First-principles data

Task: estimate the DFT-r2SCAN result for orthorhombic InSnP14 in Pnma.
Answer: number of 5s electrons per indium atom in filled states 1.2, EF-referenced center of mass of the occupied In 5s partial DOS -6.95 eV, number of 5p electrons per indium atom in filled states 1.6, EF-referenced center of mass of the occupied In 5p partial DOS -5.92 eV, number of 5s electrons per tin atom in filled states 1.8 and EF-referenced center of mass of the occupied Sn 5s partial DOS -6.92 eV

Q: What does DFT-r2SCAN give for orthorhombic YAgGa2 in Cmcm?
A: The number of 4p electrons per gallium atom in filled states is 2.4 and the EF-referenced center of mass of the occupied Ga 4p partial DOS is -3.08 eV.

Task: estimate the DFT-r2SCAN result for monoclinic Ti7Cr6 in C2/m.
Answer: number of 3d electrons per titanium atom in filled states 2.9, EF-referenced center of mass of the occupied Ti 3d partial DOS -1.20 eV, number of 3d electrons per chromium atom in filled states 5.2 and EF-referenced center of mass of the occupied Cr 3d partial DOS -1.86 eV

Q: What does r2SCAN+U give for tetragonal Ba2Nd2Cu2Ti2O11 in P4/mmm?
A: The number of 3d electrons per titanium atom in filled states is 1.9, the centroid of the occupied Ti 3d PDOS (E_VBM = 0) is -3.71 eV, the number of 2p electrons per oxygen atom in filled states is 5.1 and the centroid of the occupied O 2p PDOS (E_VBM = 0) is -2.55 eV.

Q: What does DFT-r2SCAN give for BiAm3Sn4O14 in R-3m?
A: The number of 2p electrons per oxygen atom in filled states is 4.9 and the centroid of the occupied O 2p PDOS (E_VBM = 0) is -4.25 eV.

Q: What does DFT-r2SCAN give for La3ZnSn3 in C2/m?
A: The number of 5s electrons per tin atom in filled states is 1.4, the EF-referenced center of mass of the occupied Sn 5s partial DOS is -7.35 eV, the number of 5p electrons per tin atom in filled states is 2.9 and the EF-referenced center of mass of the occupied Sn 5p partial DOS is -2.10 eV.

Task: estimate the DFT-r2SCAN result for Pt7BiSb2 in I4/mmm.
Answer: number of 5s electrons per antimony atom in filled states 1.6, EF-referenced center of mass of the occupied Sb 5s partial DOS -10.66 eV, number of 5p electrons per antimony atom in filled states 3.2 and EF-referenced center of mass of the occupied Sb 5p partial DOS -5.09 eV

Task: estimate the DFT-r2SCAN result for rhombohedral Pd2Cu2Sb in R-3m.
Answer: number of 4d electrons per palladium atom in filled states 9.4, EF-referenced center of mass of the occupied Pd 4d partial DOS -3.35 eV, number of 3d electrons per copper atom in filled states 9.8, EF-referenced center of mass of the occupied Cu 3d partial DOS -2.80 eV, number of 5s electrons per antimony atom in filled states 1.6 and EF-referenced center of mass of the occupied Sb 5s partial DOS -10.36 eV

Task: estimate the DFT-r2SCAN result for monoclinic CsInF4·2H2O in C2/c.
Answer: number of 5p electrons per cesium atom in filled states 6.0, centroid of the occupied Cs 5p PDOS (E_VBM = 0) -4.21 eV, number of 5s electrons per indium atom in filled states 0.5, centroid of the occupied In 5s PDOS (E_VBM = 0) -4.22 eV, number of 5p electrons per indium atom in filled states 0.6 and centroid of the occupied In 5p PDOS (E_VBM = 0) -2.57 eV

Task: estimate the r2SCAN+rVV10 result for monoclinic Tl3Ce2BiSe6 in C2/m.
Answer: number of 6s electrons per bismuth atom in filled states 2.0, centroid of the occupied Bi 6s PDOS (E_VBM = 0) -11.14 eV, number of 6p electrons per bismuth atom in filled states 2.2, number of 4p electrons per selenium atom in filled states 4.6 and centroid of the occupied Se 4p PDOS (E_VBM = 0) -2.80 eV

Task: estimate the r2SCAN+U+rVV10 result for triclinic C12H24Ba2Cl2N4NiO18 in P-1.
Answer: number of 3p electrons per chlorine atom in filled states 5.7 and centroid of the occupied Cl 3p PDOS (E_VBM = 0) -1.18 eV

Q: What does DFT-r2SCAN give for hexagonal Sc5Pt9Ge7 in P-6?
A: The number of 4p electrons per germanium atom in filled states is 3.1 and the EF-referenced center of mass of the occupied Ge 4p partial DOS is -4.19 eV.

Q: What does DFT-r2SCAN give for hexagonal Ti4AgC3 in P63/mmc?
A: The number of 3d electrons per titanium atom in filled states is 2.8, the EF-referenced center of mass of the occupied Ti 3d partial DOS is -2.80 eV, the number of 4d electrons per silver atom in filled states is 9.8, the EF-referenced center of mass of the occupied Ag 4d partial DOS is -4.83 eV, the number of 2p electrons per carbon atom in filled states is 3.4 and the EF-referenced center of mass of the occupied C 2p partial DOS is -3.36 eV.

Task: estimate the DFT-r2SCAN result for tetragonal Ti4AlGe7 in I-4m2.
Answer: number of 4p electrons per germanium atom in filled states 2.8 and EF-referenced center of mass of the occupied Ge 4p partial DOS -3.89 eV

Q: What does DFT-r2SCAN give for trigonal YPdPtAl in P-3m1?
A: The number of 3p electrons per aluminum atom in filled states is 2.1 and the EF-referenced center of mass of the occupied Al 3p partial DOS is -3.28 eV.

Task: estimate the DFT-r2SCAN result for monoclinic Sr2CeRhO6 in P21/c.
Answer: number of 5d electrons per cerium atom in filled states 1.6, centroid of the occupied Ce 5d PDOS (E_VBM = 0) -3.77 eV, number of 4f electrons per cerium atom in filled states 1.0, centroid of the occupied Ce 4f PDOS (E_VBM = 0) -2.26 eV, number of 4d electrons per rhodium atom in filled states 6.9 and centroid of the occupied Rh 4d PDOS (E_VBM = 0) -3.43 eV